Simulation summary

We ran r²SCAN on Mn on the Co site at the coincidence interface between B20 CoSi(001) and Ti-terminated TiN(111) (one solute per 1.15 nm² of interface, lattice-matched at 6:15 surface cells with a 0° twist, mismatch strain of 1.5% and -2.4% taken up by TiN) (remark: not checked against measurements; an idealized interface, with no sites tried inside the TiN; r2SCAN probably overstates its magnetism; the host has moments that may be an artifact; the interface was relaxed in a higher electronic state) and found that its E_seg,min (from a substitutional site in bulk CoSi, negative if bound) is -0.77 eV.